Computed values

Task: estimate the r²SCAN+rVV10+SOC result for the Hf-Cu-Zn compound HfCu4Zn4 (space group I4/mmm).
Answer: DOS within ~0.2 eV of EF 0.288 states/eV per atom

Q: What does DFT-PBEsol give for SrCaO2 (space group I41/amd)?
A: The total (electronic + ionic) dielectric constant is 23.2.

Q: What does DFT (r2SCAN) give for the Ti-V-Ag compound Ti5VAg8 (space group Cmmm) (remark: not the ground state; doubtful)?
A: The volumetric mass density is 8.108 g/cm^3, the mean nearest-neighbour distance is 2.788 Å, the lattice constant a is 4.666 Å, the b-axis length is 21.66 Å, the unit-cell parameter c is 4.673 Å and the average distance between Ti and its 14 nearest neighbours is 2.992 Å.

Q: What does DFT-PBEsol give for the Bi_{S} defect in GeS2 (space group I-42d) (1/20 substitution)?
A: The substitutional energy is 1.42 eV.

Q: What does DFT (r2SCAN) give for the (110) surface of La2Ti2O7 (lanthanum titanium oxide) (space group C2/m) (17.3 Å thick)?
A: The ionization potential (IP) is 6.38 eV.

Task: estimate the CHGNet 0.3.0 (machine-learned potential) result for the Ru-Rh compound Ru2Rh (space group P-3m1).
Answer: V/N 14.0 Å^3/atom

Q: What does DFT (r2SCAN) give for Al2CoCu2PtZr2 (space group P-4m2)?
A: The DOS within ~0.4 eV of EF is 0.560 states/eV per atom.

Q: What does DFT (r2SCAN) give for the Co_{Al} defect in γ′-AlNi3 (space group Pm-3m) (1/8 substitution)?
A: The DOS within ~0.4 eV of EF is 0.654 states/eV per atom, the spin polarization around the Fermi energy is -59.20 %, the total magnetization of the cell is 10.93 Bohr magnetons and the largest local magnetic moment (spin contribution) is 2.207 Bohr magnetons.